Simulation summary

quartz (silicon dioxide) (P3221), interstitial gold, spin state with total moment 1 μB for defect charge 0 and 0 μB for defect charge -1, metastable form of the defect at charge -1
functional: r2SCAN
remark: one charge is never the lowest (negative U); this method missed its lab check
(0/-) defect level above the top of the valence band: 3.95 eV
(0/-) defect level below the bottom of the conduction band: 2.66 eV